Simulation summary

Crystal	Case	Method	Shortest tantalum–ruthenium distance, from the molecule to the surface [Å]	Shortest chlorine–ruthenium distance, from the molecule to the surface [Å]	Maximum fractional increase in the molecule's Ta-Cl bond length upon adsorption [%]	net Bader charge on the adsorbed molecule [e]
clean Ru(0001) surface	TaCl5 adsorbed, 1.01 nm² periodic slab model	r2SCAN+rVV10	2.49	2.43	15	-0.68